Within transition-state theory on rev-vdW-DF2//r2SCAN+rVV10, bis(cyclopentadienyl)dimethylhafnium adsorbed on a full inhibitor layer of bis(dimethylamino)dimethylsilane (bound by SiMe2(NMe2)2 + H* → SiC4H12N* + C2H7N; 2.1 per nm²) on a-SiO₂ (4.1 OH/nm²) (cell footprint 1.45 nm²) (remark: not checked against measurements; one patch of a glass that a learned potential made; the slab has a lower form; with estimated vibrations) is found to have a Arrhenius activation energy of molecular desorption (250 °C) of 0.68 eV, a log10 of the rate constant of molecular desorption in s⁻¹ (150 °C) of 9.7, a log10 of the rate constant of molecular desorption in s⁻¹ (250 °C) of 11.3 and a log10 of the rate constant of molecular desorption in s⁻¹ (350 °C) of 12.3.